Computed values

formula & symmetry & theory & remark & energy of mixing from LaCoO3 and LaFeO3 in the R-3c structure [meV/atom] \\
\hline
double perovskite La2FeCoO6 & R-3 & GGA-PBEsol & doubtful: the cell and its end members may not have kept one structure & -25.98 \\